First-principles data

Compound & Theory & Remark & Calculated E$_g$ (Tauc) [eV] & Refractive index at 633 nm \\
\hline
a-B$_{0.43}$Si$_{0.32}$K$_{0.25}$O$_{1.41}$ & r2SCAN with HSE06's shift & a learned potential made the glass & 6.67 & 1.490 \\
a-Zn$_{0.67}$W$_{0.2}$In$_{0.07}$Sn$_{0.06}$O$_{1.495}$ & r2SCAN with HSE06's shift & a learned potential made the glass & 3.53 & 2.014 \\
a-SiAlO$_x$N$_y$ (Si:Al = 66:34, O:N = 55:45) & r2SCAN with HSE06's shift & a learned potential made the glass & 5.34 & 1.797 \\
amorphous Si35B34Al31 oxynitride with 20% N & r2SCAN with HSE06's shift & a learned potential made the glass & 6.00 & 1.621 \\